compound & system & method & remark & result \\
\hline
pristine W(110) & tetrakis(dimethylamido)hafnium adsorbed on a full inhibitor layer of hexafluoroacetylacetone (enol) (bound by Hhfac → C5HO2F6* + ½ H2; 2.0 per nm²), at a gas pressure of 10 Pa, in a 1.48 nm² simulation cell & transition-state theory on optB88-vdW//r2SCAN+rVV10 & not checked against measurements; with estimated vibrations & log₁₀ of the equilibrium fractional surface coverage of the undissociated molecule at 250 °C, reactions excluded -4.6 \\
methylated amorphous SiO2 (a model of SiOCH), with 2.8 Si-CH3 and 1.4 OH per nm² & tris(dimethylamino)(methyl)silane adsorbed, 1.45 nm² cell, gas at 10 Pa & transition-state theory on optB88-vdW//r2SCAN+rVV10 & not checked against measurements; one patch of a glass that a learned potential made; the slab may have a lower form & log₁₀ of the equilibrium fractional surface coverage of the undissociated molecule at 250 °C, reactions excluded -4.8 \\
TiN (100), bare & butylphosphonic acid adsorbed, at a gas pressure of 10 Pa, in a 1.16 nm² simulation cell & transition-state theory on rev-vdW-DF2//r2SCAN+rVV10 & not checked against measurements; the adsorbed molecule has all but reacted & log₁₀ of the equilibrium fractional surface coverage of the undissociated molecule at 250 °C, reactions excluded -3.6 \\
pristine Ru(0001) & pentakis(dimethylamido)tantalum adsorbed on a full inhibitor layer of aniline (bound by aniline → C6H6N* + ½ H2; 1.9 per nm²), less one molecule per cell,, at a gas pressure of 10 Pa, in a 1.57 nm² simulation cell & transition-state theory on optB88-vdW//r2SCAN+rVV10 & not checked against measurements; with estimated vibrations & log₁₀ of the equilibrium fractional surface coverage of the undissociated molecule at 250 °C, reactions excluded -3.5 \\
β-phase Si3N4(0001) covered by 6.0 OH and 6.0 NH per nm² & bis(2,4-dimethylpentadienyl)ruthenium adsorbed, at a gas pressure of 10 Pa, in a 1.50 nm² simulation cell & transition-state theory on rev-vdW-DF2//r2SCAN+rVV10 & not checked against measurements; the slab has a lower form & log₁₀ of the equilibrium fractional surface coverage of the undissociated molecule at 250 °C, reactions excluded -7.4 \\
amorphous Al2O3 with 7.2 OH per nm² & H2O adsorbed on a full inhibitor layer of acetic acid (bound by AcOH + OH* → C2H3O2* + H2O; 5.4 per nm²), 1.11 nm² cell, gas at 10 Pa & transition-state theory on r2SCAN+rVV10 & this method missed its lab check on layers' densities and losses; one patch of a glass that a learned potential made; the slab has a lower form & log₁₀ of the equilibrium fractional surface coverage of the undissociated molecule at 250 °C, reactions excluded -3.3 \\
a-HfO2 with an OH site density of 6.7 sites/nm² & MoO2Cl2 adsorbed on a full inhibitor layer of butylphosphonic acid (bound by BuPO3H2 + OH* → PC4H10O3* + H2O; 3.3 per nm²), at a gas pressure of 10 Pa, in a 1.19 nm² simulation cell & transition-state theory on r2SCAN+rVV10 & not checked against measurements; one patch of a glass that a learned potential made; the reference layer relaxed to a lower form; with estimated vibrations & log₁₀ of the equilibrium fractional surface coverage of the undissociated molecule at 400 °C, reactions excluded -8.5 \\